Calculated properties

Task: estimate the scalar-relativistic CCSD(T) result for an isolated neutral He–Au atom pair (lowest-energy electronic solution found, vs. two non-interacting atoms) (remark: not checked against measurements).
Answer: energy relative to the separated atoms at R = 1.4 Å 3.212 eV, energy relative to the separated atoms at R = 1.5 Å 2.194 eV, energy relative to the separated atoms at R = 1.6 Å 1.559 eV, energy relative to the separated atoms at R = 1.8 Å 0.865 eV, energy relative to the separated atoms at R = 2 Å 0.508 eV and energy relative to the separated atoms at R = 2.2 Å 0.296 eV

Task: estimate the PBEsol on r²SCAN geometries result for substitutional Sn on the Ta site in amorphous Ta75Si25 (site average) (remark: not checked against measurements; a learned potential made the glass; only 2 sites gave a value; sites were chosen for an easy hop of the host's atom).
Answer: defect-pair binding energy with a neighbouring V_Ta (positive: attractive, negative: repulsive) 0.27 eV

Q: What does DFT (r2SCAN) give for B-doped wurtzite AlN (16.7% of cations replaced), dopants in full columns along [0001] (no external stress, supercell composition Al40B8N48) (remark: the same calculation in r2SCAN+rVV10 missed its lab check)?
A: The electromechanical coupling coefficient k_t² is 5.3 %.

Q: What does HSE06 on r²SCAN geometries give for Ge (Fd-3m) with Sb on 1.85% of the Ge sites (8.1×10²⁰ cm⁻³) (periodic array of neutral dopants, at the undoped r2SCAN lattice, no spin-orbit coupling, conduction band edge taken at L) (remark: this method missed its lab check; the band edge that is followed isn't the host's outermost in this method)?
A: The theoretical energy gap change due to doping, between the band edges of host character is -0.028 eV.

Task: estimate the HSE06-D3(BJ)//r²SCAN+rVV10 result for the reaction O-[C5H13O2Si]* + HfCp2Me2 → O-Hf(C5H5)2Me* + [C5H13O2Si]Me (HfCp2Me2 = bis(cyclopentadienyl)dimethylhafnium) at a full inhibitor layer of trimethoxy(propyl)silane (bound by Si(nPr)(OMe)3 + H* → SiC5H13O2* + CH4O; 2.8 per nm²), less one molecule per cell, on amorphous SiO2 with 4.1 OH per nm² (1.45 nm² cell) (remark: not checked against measurements; a higher saddle may lie on the way; from a constrained structure, not a true saddle; one patch of a glass that a learned potential made; the slab has a lower form).
Answer: transition-state energy relative to the separated reactants 1.68 eV and Ea from the adsorbed state 2.52 eV

Task: estimate the DFT (r2SCAN) result for an O atom (bonded to 2 In and 1 Ga; 2.93 Å from the defect) at an O vacancy (charge +2; the missing O was bonded to 2 In and 1 Zn; nearest metals In at 2.6 Å, In at 2.6 Å, Zn at 2.9 Å, Ga at 3.1 Å and In at 3.5 Å) in non-crystalline In–Ga–Zn oxide with [In]:[Ga]:[Zn] = 3:1:1 (remark: not checked against measurements; a learned potential made the glass; includes a lasting rearrangement of the glass; without the cell's charged background, about 0.2 eV higher per unit of positive charge; with the core hole its sign may differ).
Answer: initial-state O 1s binding energy relative to the average for oxygen in the defect-free film 0.27 eV and O 1s binding energy shift in the initial-state approximation, relative to the same atom without the defect -0.01 eV

Task: estimate the DFT (r2SCAN) result for nitrogen trapped by the ruthenium vacancy in AlRu (space group No. 221) (nitrogen with 2 Al and 3 Ru in its coordination shell).
Answer: ħω_min of the three N normal modes (frozen host) 53 meV, second-lowest of the three local vibrational mode energies of N (host atoms fixed) 69 meV and highest of the three localised-mode energies of nitrogen (frozen host) 101 meV

Q: What does RPBE//rev-vdW-DF2 give for RhCl(CO) on O/Rh(111) at an O precoverage of 7.9 atoms/nm² (supercell area of 1.01 nm²) (remark: the same calculation in rev-vdW-DF2 missed its lab check on clean surfaces; the layer rearranges into a higher form than its reference, and a lower one may exist; the search may have missed a lower arrangement of the layer)?
A: The reaction energy of formation from solid rhodium and the gases CH4, H2O, HCl and H2 is 3.09 eV and the ΔΔE_ads vs. clean surface (positive = weaker binding) is 1.96 eV.

Task: estimate the DFT (r2SCAN) result for the Ta(Zr) defect in ZrHfO4 (space group No. 2) (ordered alloy).
Answer: nearest-neighbor Ta-O distance (charge state 0) 2.02 Å, Ta off-site displacement, q = 0 0.03 Å, nearest-neighbor Ta-O distance (charge state -1) 2.09 Å and Ta off-site displacement, q = -1 0.06 Å

Task: estimate the hybrid DFT (HSE06) result for the H(O) defect in inverse spinel SnZn2O4 (space group No. 91) (site 8d, coordination Zn ×3, Sn ×1, d_avg = 2.04 Å, μi = μi(pure element)) (remark: not checked against measurements).
Answer: defect formation enthalpy with the Fermi energy at midgap 2.44 eV, most stable charge state with the Fermi level at midgap 1 e and formation energy (charge +1, Fermi level at VBM) 0.77 eV

Task: estimate the PBE0-D3(BJ)//ωB97X-D3(BJ) result for electron-impact cracking of CF2I2 gas to CF2I⁺ + I + 2e⁻.
Answer: thermodynamic energy threshold E_thr at 0 K 10.09 eV

Task: estimate the DFT (PBEsol) result for the band of the Ge-H stretch of GeH3 bonded to Si (one mode per cell) at the reacting site after the step GeH4(g) → GeH3* + H* (at the two atoms of one dimer (bare Si and bare Si)) on clean Si0.5Ge0.5(001)-2×1 (2.5 nm² surface cell) (remark: not checked against measurements; the product may have lower forms; rough, from few k-points).
Answer: in-plane infrared intensity Ix + Iy per cell 82 km/mol

Q: What does r²SCAN with semicore states give for an In atom (bonded to 6 O at 2.12 to 2.52 Å) in amorphous form of InGaZnO4 (pristine, quenched model 6) (remark: such values missed their lab check, which had only other elements; a learned potential made the glass)?
A: The QCC C_Q for In-115 is -202 MHz.

Task: estimate the r²SCAN on r²SCAN+rVV10 geometries result for intact adsorbed NH3 on bare (0001)-oriented ruthenium surface (adsorbed at a surface density of 0.99 × 10¹⁴ per cm²).
Answer: electron work function (EWF) with adsorbate 4.22 eV

Task: estimate the RPBE-D3//r²SCAN+rVV10 result for SiH3(NMe2) adsorbed on bare monoclinic HfO2(001) (coverage 0.95 per nm², intact) (remark: not checked against measurements; the surface is metastable, as it has a lower form; at best metastable, as a reacted form is lower in r2SCAN+rVV10; a bond of the surface opens).
Answer: electronic adsorption energy ΔE_ads, exothermic negative -1.48 eV

Q: What does DFT (PBEsol) give for Ca/Hf co-substituted wurtzite GaN with cation-site fractions of 4.17% Ca and 4.17% Hf (unstressed single-domain crystal, disorder represented by a single Ga44Ca2Hf2N48 quasirandom cell) (remark: not checked against measurements)?
A: The piezoelectric tensor component e33 is 0.95 C/m², the piezoelectric tensor component e31 is -0.45 C/m², the piezoelectric tensor component e15 is -0.29 C/m² and the piezoelectric stress constant e31,f of a clamped thin film is -0.75 C/m².